DFT results

TaSiC2 [P3m1], N substituting for C (site 3 of 6), 1 in 18
functional: GGA-PBEsol
a-axis length: 3.191 angstrom
lattice parameter c: 16.45 angstrom
average bond length at the dopant site (4 nearest neighbors): 2.013 angstrom
atomic volume change ΔΩ/Ω<sub>0</sub>: -0.487 %

GaS, sheet
functional: GGA-PBE
a-axis length: 3.645 angstrom
cell parameter along the b axis: 6.311 angstrom
mean nearest-neighbour distance: 2.372 angstrom
vertical distance between the top and bottom atoms: 4.669 angstrom
average distance between Ga and its 4 nearest neighbours: 2.399 angstrom

Ta<sub>4</sub>NbN<sub>5</sub> [Amm2], O on the N site (O<sub>N</sub>) (site 4 of 5), 20% O doping
functional: GGA-PBEsol
a-axis length: 2.894 angstrom
cell parameter along the b axis: 2.925 angstrom
lattice parameter c: 25.38 angstrom
average bond length at the dopant site (6 nearest neighbors): 2.257 angstrom
atomic volume change ΔΩ/Ω<sub>0</sub>: 0.844 %

TaV<sub>4</sub> [C2/m]
functional: GGA-PBE
a-axis length: 12.65 angstrom
cell parameter along the b axis: 4.312 angstrom
lattice parameter c: 2.698 angstrom
theoretical density: 8.762 g/cc
mean nearest-neighbour distance: 2.562 angstrom
lattice angle β of the conventional cell: 97.93 degrees